DFT results

## Co4CuGa5(110) surface [P4/mmm], t_film = 4.0 Å
HSE06 hybrid DFT results
magnetic moment: 0.7 μB/atom

## BaFeP [P4/nmm], (100) surface, 5.7 Å film
TM results
magnetic moment: 0.8 μB/atom

## CsReCl6 [R-3]
r2SCAN meta-GGA results
magnetic moment: 0.2 μB/atom

## Sc3CoIn2(110) surface [P4/mmm], t_film = 6.7 Å
HSE06 hybrid DFT results
magnetic moment: 0.2 μB/atom